Simulation summary

We ran vdW-DF-cx on monoclinic LaCuSnS3 [P21/m] (+2% biaxial strain parallel to (001)) and found that its V/N is 23.0 Å³ per atom.

We ran vdW-DF3-opt2 on orthorhombic calcium trisulfide [Aea2] and found that its V/N is 21.6 Å³ per atom.

We ran DFT-HSE06 on orthorhombic ordered PbGe0.25Sn0.75 [Amm2] (-2.4% biaxial strain parallel to (010)) and found that its V/N is 35.6 Å³ per atom.

We ran DFT-HSE06 on rhombohedral PtAu [R-3m] and found that its V/N is 16.2 Å³ per atom.